First-principles data

| compound | case | theory | remark | atoms-in-molecules (AIM) charge on the Si undergoing attack [e] | q_Bader(leaving N) [e] | Bader charge on the O atom of the molecule [e] | partial charge (Bader) on the transferred H [e] |
|---|---|---|---|---|---|---|---|
| SiOCN glass (H atomic fraction 11%, model stoichiometry Si₄₀O₄₀N₁₈C₁₀H₁₄) | reaction Si-N + CH3OH → Si-OCH3 + H-N of one molecule with one Si-N bond, at one 1.72 Å bond picked for a low transition state, with the attacked Si bonded to 1 O and 3 N, and the leaving N to 1 H and 2 Si at angles of 116° and 116° to the bond, with the molecule beside it, before it reacts | r2SCAN+rVV10 | the glass is a bond-switching model | 3.14 | -1.96 | -1.22 | 0.64 |